DFT results

## hexagonal CdS, substitutional C impurity at the S site
DD-RSH-CAM results
shortest C–Cd bond length, q = -1: 2.20 angstrom
off-centre displacement of the C atom at charge -1: 0.03 angstrom
shortest C–Cd bond length, q = -2: 2.14 angstrom
off-centre displacement of the C atom at charge -2: 0.02 angstrom